Simulation summary

formula; symmetry; case; method; remark; m_h* (harmonic average over directions) [m_e]
AlNaTe2; I4/mcm; +3% uniaxial deformation along [100]; DFT (PBEsol); doubtful; 0.660
LaTeCl; P4/nmm; -; AM05; -; 0.438